DFT results

| formula | case | functional | remark | result |
|---|---|---|---|---|
| (2×1)-reconstructed Si(100) surface with each dimer atom capped by a single H | etch step F2(g) → F (on a further Si) + F (on the site's neighbour Si), with none of the surface's bonds parted (the first reaction of F2 near the Si-Si back bond of (*Si)2(*SiH)SiH; doped with P; P in place of a subsurface Si, two bonds from the site), 1.18 nm² cell | HSE06-D3(BJ)//r2SCAN+rVV10 | a state is metallic, and so sensitive to the k-mesh; its electronic state is in doubt; its k-points omit Γ, so the gap may be too wide | calculated gap between the highest occupied and lowest unoccupied levels of the thin slab before reaction, including surface states 0.00 eV |
| (001) surface of monoclinic HfO₂, hydroxylated with 7.6 bridging OH per nm² | reaction O-H* + (O)2SiCl2* → (O)3SiCl* + HCl (later ligand exchange; following O-H* + SiCl4 → O-SiCl3* + HCl and then O-H* + O-SiCl3* → (O)2SiCl2* + HCl; the grafted Si is bonded to three O of the surface), 1.06 nm² cell | r2SCAN+rVV10 | - | calculated gap between the highest occupied and lowest unoccupied levels of the unreacted thin slab (surface states included) 4.53 eV; calculated final-state band gap Eg of the thin slab (with surface states, without any gas-phase product) 4.36 eV |
| (0001) surface of α-Al₂O₃, hydroxylated with 15.3 bridging OH per nm² | reaction O-H* + Ge(OMe)4 → O-Ge(OMe)3* + MeOH (first ligand exchange), 1.37 nm² cell | r2SCAN+rVV10 | - | calculated gap between the highest occupied and lowest unoccupied levels of the unreacted thin slab (surface states included) 4.97 eV; calculated final-state band gap Eg of the thin slab (with surface states, without any gas-phase product) 4.74 eV |
| bare α-quartz SiO2(0001), closed by siloxane bridges | etch step (*O)2SiF2 + HF(g) + NH3(g) → (*O)SiF3 + *OH + NH3(g) (HF breaking the Si-O back bond, with NH3 as the proton's relay; once the site has reacted with 2 HF), 1.44 nm² cell | HSE06-D3(BJ)//r2SCAN+rVV10 | one edge is a state of the slab's back | calculated gap between the highest occupied and lowest unoccupied levels of the thin slab before reaction, including surface states 7.52 eV; slab valence band maximum (VBM) including surface states, relative to vacuum, before reaction -9.76 eV; E_LUMO − E_vac of the slab before reaction -2.25 eV; calculated electronic gap of the thin product slab (surface states included, no gas-phase products present) 7.45 eV; highest occupied energy level of the slab relative to vacuum after the reaction step and removal of any gaseous product -9.58 eV; position of the slab's lowest empty electronic level after the step and loss of any gaseous product (vacuum level set to zero) -2.13 eV |
| Ge(100)-(2×1), with one H on each dimer atom | etch step (*Ge)2(*GeH)GeI + HI(g) → (*Ge)2GeI2 + *GeH2 (HI breaking the Ge-Ge dimer bond), 1.28 nm² cell | HSE06-D3(BJ)//r2SCAN+rVV10 | its k-points omit Γ, so the gap may be too wide | calculated gap between the highest occupied and lowest unoccupied levels of the thin slab before reaction, including surface states 1.75 eV; slab valence band maximum (VBM) including surface states, relative to vacuum, before reaction -5.39 eV; E_LUMO − E_vac of the slab before reaction -3.64 eV; calculated electronic gap of the thin product slab (surface states included, no gas-phase products present) 1.85 eV; highest occupied energy level of the slab relative to vacuum after the reaction step and removal of any gaseous product -5.37 eV; position of the slab's lowest empty electronic level after the step and loss of any gaseous product (vacuum level set to zero) -3.52 eV |
| pristine bixbyite In₂O₃(111) | etch step *InF2 + HF(g) → *InF2-F + H (on 1 O), where F is shared with In and In (HF splitting its H-F bond; once the site has reacted with 2 HF), 1.78 nm² cell | HSE06-D3(BJ)//r2SCAN+rVV10 | - | calculated gap between the highest occupied and lowest unoccupied levels of the thin slab before reaction, including surface states 2.40 eV; slab valence band maximum (VBM) including surface states, relative to vacuum, before reaction -7.38 eV; E_LUMO − E_vac of the slab before reaction -4.98 eV; calculated band gap of the thin slab with adsorbed products, including surface states 2.40 eV |
| otherwise H-covered Si(110) | reaction Ge2H5* + H* → GeH2* + GeH4(g) (elimination from an adsorbed fragment; the group's GeH3 leaves with the other site's H, and its Ge atom bonds to that site) at two bonded surface atoms (Ge-Ge2H5 and Ge-H), 1.25 nm² cell | r2SCAN+rVV10 | its k-points omit Γ, so the gap may be too wide | calculated gap between the highest occupied and lowest unoccupied levels of the unreacted thin slab (surface states included) 2.04 eV; calculated final-state band gap Eg of the thin slab (with surface states, without any gas-phase product) 1.77 eV |
| bare GaP(110) | reaction NH3(g) → NH2* + H* (dissociative adsorption; NH2 goes to the Ga atom and H to the P atom) at two bonded surface atoms (bare Ga and bare P), 1.25 nm² cell | r2SCAN+rVV10 | its k-points omit Γ, so the gap may be too wide | calculated gap between the highest occupied and lowest unoccupied levels of the unreacted thin slab (surface states included) 1.87 eV; calculated electronic gap of the thin slab model with its surface states in the TS structure 1.92 eV; calculated thin-slab band gap including surface states with the products adsorbed 1.88 eV |
| unpassivated GaAs(110) surface | etch step (*AsH)(*F)GaF2 → the surface without it + GaF3(g) (GaF3 leaving; once the site has reacted with 3 HF), 1.35 nm² cell | HSE06-D3(BJ)//r2SCAN+rVV10 | it's only for a move to another site; its k-points omit Γ, so the gap may be too wide; the saddle may be that of another motion | calculated thin-slab bandgap (transition state, surface states included) 2.10 eV |
| hydrogen-terminated Si(001)-2×1 surface | neutral Ga atom on Si's site, 2.36 nm² cell | HSE06-D3(BJ)//r2SCAN+rVV10 | its electronic state is in doubt; its k-points omit Γ, so the gap may be too wide | calculated electronic gap of the slab model including surface states, with Ga in the sixth atomic layer 0.16 eV; highest occupied level of the slab (with Ga in the sixth atomic layer, relative to vacuum) -5.22 eV; lowest unoccupied level of the slab (with Ga in the sixth atomic layer, relative to vacuum) -5.06 eV |
| ZrO₂(001) (monoclinic, clean surface) | etch step Cl2(g) → Cl (on 1 O and 2 Zr) + Cl (on 1 Zr) (Cl2 breaking its Cl-Cl bond), 1.07 nm² cell | HSE06-D3(BJ)//r2SCAN+rVV10 | the surface is metastable, as it has a lower form | calculated gap between the highest occupied and lowest unoccupied levels of the thin slab before reaction, including surface states 5.05 eV; slab valence band maximum (VBM) including surface states, relative to vacuum, before reaction -8.05 eV; E_LUMO − E_vac of the slab before reaction -3.00 eV |
| AlN(101̄0), otherwise clean | reaction In(CH3)2* → InCH3* + CH3* (decomposition of an adsorbed fragment; the group's CH3 moves to a surface Al atom that is three or more bonds from its site, and its In atom bonds to a surface N atom that is two bonds from its site) at two bonded surface atoms (Al-H and N-In(CH3)2), 1.23 nm² cell | r2SCAN+rVV10 | its k-points omit Γ, so the gap may be too wide | calculated gap between the highest occupied and lowest unoccupied levels of the unreacted thin slab (surface states included) 3.32 eV; calculated thin-slab band gap including surface states with the products adsorbed 2.57 eV |